Compound, Symmetry, System, Theory, Zero phonon line (electron capture at charge +1) [eV], Relaxation energy (electron capture at charge +1) [eV], Mean phonon energy (electron capture at charge +1) [meV], Classical barrier to nonradiative capture (electron capture at charge +1) [eV], Emission peak if radiative (electron capture at charge +1) [eV], Emission width at 300 K (electron capture at charge +1) [eV]
B6 Ba2 Mg1 O12, R-3, Mg-on-Ba antisite defect, r²SCAN with HSE06 band edges, 5.66, 1.31, 113, 3.63, 4.36, 0.92